amorphous InGaZnO4, Ga atom (bonded to 4 O; 2.93 Å from the defect) at interstitial H (charge +1; as a hydroxyl; nearest metals Zn at 2.4 Å, Zn at 2.5 Å, Zn at 2.5 Å, In at 2.7 Å and Ga at 2.9 Å) / DFT (r2SCAN) (remark: such values missed their lab check; a learned potential made the glass) / quadrupole coupling C_Q of ⁷¹Ga: 21.1 MHz / field-gradient asymmetry η: 0.82